First-principles data

H2O adsorbed on silicon (100)-(2×1) terminated with one H per dimer atom (coverage 0.85 per nm², intact) was studied in r2SCAN+rVV10, where its net Bader charge of the adsorbate equals -0.02 e and its vacuum level shift upon adsorption equals -0.08 eV.
Within harmonic transition-state theory on optB88-vdW//rev-vdW-DF2, CH3C(C)CH* → CH3CC* + CH* on W(110) (remark: the same calculation in rev-vdW-DF2 missed its lab check on barriers) is found to have a log10(k1/s⁻¹), forward step, T = 200 °C of 8.4, a log10(k1/s⁻¹), forward step, T = 300 °C of 9.1, a log10(k1/s⁻¹), forward step, T = 400 °C of 9.7 and a lg(k_rev/s⁻¹) at 300 °C, site-normalised, unit coverages of -1.7.